First-principles data

Substitutional Al complexed with substitutional Pt in Si (charge 0, spin 1/2, about C1 symmetry, nucleus: Si with 4 Si at 2.34 to 2.35 Å, 6.12 Å from the atom with the most spin, mean of 2 alike) was studied in DD-PBE0 on HSE06 geometries (remark: the isotropic part lacks core polarization), where its Fermi-contact hyperfine coupling a for silicon-29 equals -19.5 MHz and its ²⁹Si anisotropic HFCC A_aniso (A∥ = A_iso + 2A_aniso) equals -4.65 MHz.